Calculated properties

| compound | symmetry | theory | remark | mixing energy relative to LaAgO and LuAgO in the P4/nmm structure [meV/atom] |
|---|---|---|---|---|
| LaLuAg2O2 | Imma | rev-vdW-DF2 | doubtful: it includes the strain energy of another functional's geometry | 10.88 |
| LaLu3Ag4O4 | I4mm | rev-vdW-DF2 | doubtful: it includes the strain energy of another functional's geometry | 9.773 |
| La3LuAg4O4 | I4mm | DFT-PBEsol | doubtful: the cell and its end members may not have kept one structure | 7.641 |